Simulation summary

Compound	Space group	System	Method	Remark	Result	experimental value
Al2SbBi	I-42d	(110) surface, 13.3 Å film	sX-LDA	doubtful: it includes the strain energy of another functional's geometry	surface energy 0.6 J m⁻²	-
Zr3Zn4In2	C2/m	-	SG4	doubtful: it includes the strain energy of another functional's geometry	formation energy -0.3 eV atom⁻¹	-
Pb4STe2Se	I4/mmm	-	MACE-MPA-0 (machine-learned potential)	-	formation energy -0.5 eV atom⁻¹	-
NbRh	P4/mmm	platinum-on-rhodium substitution, 1 in 16	r2SCAN+SOC	-	N(E) within ~0.4 eV of EF 0.828 states/eV per atom	-
Mn2Fe4MgZnN2	I4/mmm	-	PBEsol	-	compression modulus 211 GPa	-
Zr4Pd4Cu4Ga2AlIn	I-42m	-	BEEF-vdW	doubtful: it includes the strain energy of another functional's geometry	excess enthalpy over a mechanical mixture of P-4m2 Zr2Pd2Cu2GaAl and P-4m2 Zr2Pd2Cu2GaIn -5.032 meV/atom	-
La2Pd6Al	-	(10-10) film, about 10 Å thick (on the ordered crystal's own axes)	HSE06	-	N(E) within ~0.2 eV of EF 0.353 states/eV per atom	-
Ga2Al3N4P	I-4m2	-	PBEsol	-	formation energy -0.9 eV atom⁻¹	-
Mg4PdZn2	R-3m	(0001) surface plane, 7.2 Å film	HISS	doubtful	N(E) within ~0.2 eV of EF 0.283 states/eV per atom	-
Ga2AlB2As5	Cm	-	PBEsol	-	calculated largest eigenvalue gap in the neighborhood of the Fermi level 0.314 eV; calculated energy gap between occupied and unoccupied states 0.314 eV	-
Zn7SSe6	Imm2	neutral zinc self-interstitial, 28-atom cell	DD-r2SCANH	-	calculated largest eigenvalue gap in the neighborhood of the Fermi level 1.375 eV; calculated energy gap between occupied and unoccupied states 1.262 eV	-
La2Y2O	P4/mmm	lutetium-on-yttrium substitution (14-fold site), 1 in 12	PBEsol	-	N(E) within ~0.4 eV of EF 0.985 states/eV per atom	-
Tl2MnBrCl5	I4mm	-	HSE06	-	largest single-site spin moment (m_max) 3.243 Bohr magnetons	-
Y4MnGe8	Pmm2	neutral manganese-on-yttrium antisite defect (site 4 of 4), 26-atom cell	r2SCAN	-	N(E) within ~0.4 eV of EF 0.393 states/eV per atom; spin polarization P close to the Fermi level -15.47 %; net spin magnetic moment per cell 12.19 Bohr magnetons; largest single-site spin moment (m_max) 4.503 Bohr magnetons	-
HfNb2Al2	P4/mbm	-	LDA	-	N(E) within ~0.4 eV of EF 0.677 states/eV per atom	-
Au5Sn	R32	indium-on-gold substitution (next to 10 Au and 2 Sn), 1 in 20	optB88-vdW	doubtful	N(E) within ~0.4 eV of EF 0.257 states/eV per atom	-
TiCoSi	P-62m	Mn substituting for Ti, 1 in 9	r2SCAN	-	N(E) within ~0.4 eV of EF 0.604 states/eV per atom; spin polarization P close to the Fermi level 3.95 %; net spin magnetic moment per cell 5.011 Bohr magnetons; largest single-site spin moment (m_max) 3.396 Bohr magnetons	-
Co3Sn7	Im-3m	neutral vacancy on the tin sublattice (4-fold site), 40-atom cell	HSE06	-	N(E) within ~0.4 eV of EF 0.318 states/eV per atom	-
ordered Mo0.5W2.5Al4	Cmmm	-	r2SCAN	-	calculated electronic band gap 0.0 eV	-
tetragonal SrWO4	-	-	r2SCAN	-	cell parameter a 5.445 Å; unit-cell parameter c 11.94 Å	a = 5.417, c = 11.951 Å (scheelite)
SnGe4Si9	R3m	neutral vacancy on the silicon sublattice (site 8 of 9), 42-atom cell	HSE06	-	N(E) within ~0.4 eV of EF 0.106 states/eV per atom	-
Zr3CoGe2	Pnma	(100) surface plane, 16.0 Å film	HSEsol	-	calculated electronic band gap 0.0 eV	-
Ag2TeI4	I4/m	(101) surface, 11.0 Å film	r2SCAN	-	ionization potential 5.8 eV	-
CsK2CdF5	Immm	neutral K interstitial, 36-atom cell, from the pure elements	SevenNet-l3i5 (machine-learned potential)	-	E_f -1.3 eV	-